crystal	system	method	remark	slab excess energy over the bulk crystal and isolated HF and H2O at 0 K, divided by the combined area of both faces [J/m2]	total energy referenced to the monoclinic (P21/c) bulk crystal and isolated HF and H2O at T = 0 K [meV per cation]	magnitude of the vacuum-level offset between the two faces [eV]
a free-standing (111) film of 5 cation layers cut from cubic P-43m ZrO2	with 2 × (O replaced by 2 F) on each face per 45 Å² cell	r2SCAN on r2SCAN+rVV10 geometries	not checked against measurements; the film left that phase as it relaxed, and what it became depends on the search	-0.480	-22.8	0.00